Simulation summary

compound & space group & system & theory & remark & result \\
\hline
SnHgLa$_{4}$AgMg & Pmmm & - & hybrid DFT (HSE06) & - & bulk modulus 46 GPa \\
GaAg$_{2}$Y$_{8}$ & C2/m & - & DFT (PBEsol) & - & volume 26.6 Å³ per atom \\
Zn$_{2}$Hg$_{2}$CdSe$_{5}$ & R3m & (11$\bar{2}$0)-oriented surface, film 8.4 angstroms in thickness & DFT (r2SCAN) & - & calculated bandgap 1.43 eV \\
Pt$_{2}$Ta & Pnma & - & EAM (force field) & doubtful: it relaxed to a cell whose proportions differ from the given one's by over 8% & softest optical mode frequency at q = 0 (negative if unstable) 31.57 cm^-1 \\
CdSn3Zn2O6 & Pm & - & GW (G₀W₀@PBEsol) & - & calculated widest DOS gap near the Fermi level E$_{F}$ 0.982 eV; calculated HOMO-LUMO gap 0.982 eV \\
CoTaTi$_{2}$ & P4/mmm & - & vdW-DF2 & - & electronic DOS in a window of about ±0.4 eV centered on the Fermi energy 1.026 states/eV per atom \\
TiWO$_{4}$ & I4$_{1}$md & (110)-oriented surface, film 11.9 angstroms in thickness & OFR2 & - & electronic DOS in a window of about ±0.2 eV centered on the Fermi energy 0.456 states/eV per atom \\
SnCdS$_{2}$ & P6$_{3}$mc & - & DFT (PBEsol) & without LO-TO splitting & highest phonon wavenumber at q = 0 (without LO–TO splitting) 324 cm^-1 \\
MoW$_{2}$Nb & F$\bar{4}$3m & - & DFT (PBEsol) & - & softest optical mode frequency at q = 0 (negative if unstable) 182.3 cm^-1 \\
Al$_{4}$InAu$_{3}$Ca$_{2}$ & P$\bar{4}$m2 & mercury substituting for indium (HgIn), 1 of 4 replaced & WC & - & electronic DOS in a window of about ±0.4 eV centered on the Fermi energy 0.411 states/eV per atom \\
AgScRbCsF$_{6}$ & R3 & - & BEEF-vdW & doubtful & volume 19.4 Å³ per atom \\
NiPtTa$_{4}$ & P4/mcc & (101)-oriented surface, film 7.8 angstroms in thickness & r2SCAN+rVV10 & - & work function 4.49 eV \\
La$_{6}$SbBi$_{3}$As$_{2}$ & C2 & - & DFT (PBEsol) & - & volume 32.6 Å³ per atom \\
SnNb$_{2}$Hf & P2$_{1}$/m & - & SCAN+rVV10 & - & electronic DOS in a window of about ±0.2 eV centered on the Fermi energy 0.788 states/eV per atom \\
AlPd$_{6}$La$_{2}$ & - & (10$\bar{1}$0) slab, thickness ≈ 10 Å, indices referred to the ordered cell, Y substituted for the outermost La & DFT (PBEsol) & - & electronic DOS in a window of about ±0.2 eV centered on the Fermi energy 0.409 states/eV per atom \\
Al$_{2}$Ca$_{2}$O$_{5}$ & Ima2 & arsenic substituting for oxygen (AsO) (site 1 of 3), 10% As-doped & DFT (r2SCAN) & - & net magnetic moment of the simulation cell (spin only) 1 μB; highest spin moment of any atom 0.495 μB \\